DFT results

gallium mononitride (GaN), Sc replacing Ga neighboring a vacant Ga site, charge -2, spin 1/2, about C1 symmetry, nucleus: Ga with 4 N at 1.92 to 1.95 Å, 1.93 Å from the atom with the most spin; HSE06; ⁶⁹Ga quadrupole coupling constant: -14.1 MHz; electric field gradient asymmetry parameter: 0.58; net spin within the atom's Voronoi cell: -0.003 electrons; spin-up minus spin-down s occupation in the atom's PAW sphere: -0.005 electrons; integrated p spin density inside the atomic PAW sphere: -0.011 electrons; integrated d spin density inside the atomic PAW sphere: 0.011 electrons